DFT results

formula	space group	system	method	remark	result
Fe-Al-Ga compound Fe₉Al₂Ga	C2/c	-	MACE-MPA-0 (machine-learned potential)	-	bulk elastic modulus 171 GPa
B₂PAs	R3m	(10-10)-plane biaxial strain: +2.4%	DFT-PBEsol	-	calculated band gap 0.66 eV
rubidium manganese iodide Rb₂MnI₄	I4/mmm	-	DFT (LDA)	not the ground state	c44 2.02 GPa; highest spin moment of any atom 4.145 μ_B; Poisson's ratio from the Hill-averaged bulk and shear moduli 0.360; polycrystalline longitudinal sound velocity 2.367 km s⁻¹; transverse sound velocity vt of the polycrystalline aggregate 1.107 km s⁻¹; Debye temperature from elastic constants 109.7 K
In-Ni compound InNi₄	Immm	-	DFT-r2SCAN	-	calculated band gap 0.00 eV